DFT results

Compound, Space group, Method, Result
In₆SCl₄, No. 128, r2SCAN+rVV10, formation energy -0.81 eV atom⁻¹
MnCr₂Se₄, No. 227, r²SCAN, largest site-resolved magnetic moment 4.24 μ_B; net magnetization 0.85 T; energy gain of the FM state over the most stable alternative spin configuration 36.6 meV per magnetic atom